Calculations on B on Si's site next to interstitial Mn in diamond cubic Si in Fd-3m (charge 0, spin 2, about Cs symmetry, nucleus: B with 4 Si at 2.08 to 2.15 Å and 1 Mn at 2.25 Å, part of the defect, 2.25 Å from the atom with the most spin) with PBEsol on HSE06 geometries yield an isotropic hyperfine parameter a for ¹¹B of -3.52 MHz, a b(¹¹B) (A∥ = a + 2b) of 0.63 MHz, a ¹¹B quadrupolar coupling constant C$_Q$ of -0.53 MHz and a local spin population from Voronoi analysis of 0.086 electrons.